Simulation summary

Within PBEsol on r²SCAN geometries, K diffusion via vacancies in cubic tantalum carbide TaC [Fm-3m, cubic] (substitutional on the Ta site, paired with V_Ta) (remark: not checked against measurements) is found to have an impurity–vacancy binding energy (positive if attractive) of -0.13 eV. Mn migration by the vacancy mechanism in Ti2CN [I41/amd] (an ordered alloy, on Ti's site, paired with a vacancy of Ti) was studied in PBEsol on r²SCAN geometries (remark: not checked against measurements), where its impurity–vacancy binding energy (positive if attractive) equals 0.37 eV.